Computed values

DFT (PBEsol) run on ordered Ta₀.₂₅Nb₀.₇₅S₂ (#10), -1.5% equibiaxial strain in (001) finished: calculated band gap = 0.00 eV
DFT-LDA run on B2 ZrRu (#221), biaxially strained by +2.4% in the (001) plane, cell otherwise fixed finished: calculated band gap = 0.00 eV
HSE06 hybrid DFT run on CaSO₄ (#216), [111] axis strained uniaxially by -1% finished: calculated band gap = 6.57 eV
DFT (PBEsol) run on BiInSeTe2, sheet finished: calculated band gap = 0.63 eV